1. copper (Cu) (space group Fm-3m), Li_Cu at the unstable stacking fault along the 1/6[11-2] slip path on (111): PBEsol on r²SCAN geometries (remark: not checked against measurements) segregation energy at the site closest to the fault plane (negative = bound) -0.034 eV
2. cyclo[CH(SiH2)CHCHCHCH] adsorbed on Ni/Si-terminated NiSi(111): rev-vdW-DF2 minimum adsorbate–surface Si–Ni distance 2.31 Å, minimum adsorbate–surface C–Si distance 1.90 Å, minimum adsorbate–surface C–Ni distance 2.13 Å, maximum Si–H bond distance in the adsorbate 1.51 Å, r(Si–C) within the adsorbate 1.91 Å, longest C-C bond length in the adsorbate 1.54 Å
3. polar orthorhombic (Pca21) ZrO2 with Lu on 12.5% of the cation sites and compensating vacancies on 3.12% of the O sites, stress-free, one quasi-random Zr28Lu4O62 cell, uniform polarization reversal through the tetragonal structure: PBEsol (remark: the same calculation in r2SCAN+rVV10 missed its lab check; real films switch at far lower fields) forward-switching intrinsic E_c, from the steepest gradient of the energy–polarization path 7.2 MV/cm, intrinsic switching field from the maximum slope of the energy path, backward 8.0 MV/cm
4. perovskite polymorph of KNbO3, stress-free, space group R3m, pseudocubic axes a ≤ b ≤ c: PBEsol on r²SCAN+rVV10 geometries (remark: not checked against measurements; one mode may be slightly unstable) average BEC of K along a 1.16 e, mean Born effective charge Z*_bb of K 1.16 e, average Born effective charge of K along the c axis 1.16 e, average BEC of Nb along a 7.98 e, mean Born effective charge Z*_bb of Nb 7.98 e, average Born effective charge of Nb along the c axis 7.98 e
5. reaction MnBr(CO)4(g) + e⁻ → MnBr(CO)3⁻(g) + CO⁺(g) + e⁻: r²SCAN-D4//ωB97X-D3(BJ) (remark: not checked against measurements; the double hybrid and the other functionals disagree) thermodynamic threshold energy at 0 K 12.71 eV
6. NH2* on C2H5-precovered Ru(10-15), 5.9 C2H5 nm⁻², 1.35 nm² cell: rev-vdW-DF2 (remark: the layer has a lower arrangement that the search missed; the search may have missed a lower arrangement of the layer) minimum adsorbate–surface N–Ru distance 2.05 Å, r(N–H) within the adsorbate 1.02 Å
7. an isolated pair of neutral Rh and Xe atoms, lowest electronic state found, relative to the separate atoms: scalar-relativistic PBE0 (remark: not checked against measurements) interaction potential at an internuclear distance of 2.4 Å -0.074 eV, interaction potential at an internuclear distance of 2.6 Å -0.169 eV
8. 3C-silicon carbide, B_i center: r2SCAN (remark: the spin is unsure; a lower state may be missing) number of unpaired electrons in the +3 charge state 0.0, number of unpaired electrons in the +2 charge state 1, number of unpaired electrons in the +1 charge state 0.0, B site-projected magnetic moment inside the PAW augmentation sphere, defect charge +2 0.27 Bohr magnetons
9. cation–anion co-doped tetragonal HfO2 (P42/nmc) with Y on 12.5% of cation sites and F on 6.25% of anion sites, stress-free, one quasi-random Hf28Y4O60F4 cell: r²SCAN+rVV10 (remark: the tetragonal cell is distorted, and is tetragonal only on average) mean BEC of Y 3.91 e, mean BEC of Hf 5.16 e, mean BEC of O -2.57 e, mean BEC of F -1.56 e
10. W (space group Im-3m), Al on W's site at the 1/2⟨111⟩ screw dislocation, Burgers vector 1/2⟨111⟩, line along ⟨111⟩, one defect per 8.2 Å of line: PBEsol (remark: the same calculation in r2SCAN missed its lab check) defect–dislocation interaction energy, with attraction counted as positive 0.48 eV
11. the gas-phase ion-pair formation e⁻ + CuCp(CO) → Cu(CO)⁺ + Cp⁻ + e⁻: ωB97M-V//ωB97X-D3(BJ) (remark: not checked against measurements) thermodynamic threshold energy at 0 K 8.47 eV
12. α-cristobalite SiO2(101) with 4.9 single silanols per nm², N atom (in H4NSi; bonded to 2 H and Si; accepting an H bond from O) of the adsorbed product of the step O-SiH2(NEt2)* + NH3 → O-SiH2(NH2)* + HNEt2 (earlier: SiH2(NEt2)2 binds at O-H and loses NEt2 as HNEt2), coverage 0.61 per nm²: HSE06 ΔSCF on r²SCAN+rVV10 geometries (remark: its lab check passed, but had no case like this; the product may have lower forms) N 1s BE (vs. E_vac of the adsorbate-free surface, one-point calibration to experiment) 404.91 eV
13. interstitial H in non-crystalline InGaZnO4, 168-atom sample no. 7: HSE06 (relaxed in HSE06) (remark: a learned potential made the glass; the activation energy is too high, to judge by measurements) long-range E_m from the lowest-energy site in the +1 charge state 1.23 eV
14. freestanding Hf0.5Zr0.5O2 membrane with (100) faces and 12 cation layers, derived from the polar oIII polymorph (Pca2_1), polar axis c, Hf and Zr in alternate planes, bare: one-shot HSE06 on r²SCAN+rVV10 orbitals and geometries (remark: not checked against measurements) surface energy per unit area (mean of both faces) 1.46 J/m^2, ΔE vs. bulk monoclinic (P21/c) 259.5 meV per cation, relative energy of the parent bulk polymorph, referenced to bulk monoclinic P21/c 66.1 meV per cation
15. polar Pca2_1 Hf0.5Zr0.5O2(111) slab between the (0001) faces of two ruthenium electrodes shorted together, 6 cation planes thick, ordered alloy, hcp Ru strained to fit the film, abrupt single-domain model, polarization counted from cubic fluorite, with 1/2 H added for each outermost cation at its top interface, polarized away from the top interface, at the interface that the polarization points toward: r²SCAN+rVV10 (remark: not checked against measurements) interplanar distance from the film's interfacial cation layer to the nearest electrode plane 2.80 Å, rumpling of the electrode's first atomic plane 0.16 Å, net charge of the nearer electrode half by Bader partitioning, normalised to interface area -0.75 e/nm², average Bader charge per O atom in the film's outermost O layer -1.27 e, signed distance from the film's outermost cation plane to its outermost oxygen atom (outward positive) 0.80 Å
16. gas-phase dissociation Hf(OMe)4(OH2) → Hf(OMe)3(OH2) + OCH3: B2GP-PLYP-D3(BJ)//ωB97X-D3(BJ) (remark: not checked against measurements) 0 K bond dissociation energy 5.23 eV